1. Ti2AlN (P63/mmc), Ca migration by the vacancy mechanism, on Al's site, paired with a vacancy of Al: r2SCAN local magnetic moment on Ca in the transition state 0 μB, V_rel (saddle point) 13.2 Å^3, minimum Ca-Ti distance at the transition state 2.76 Å, minimum Ca-Al distance at the transition state 3.01 Å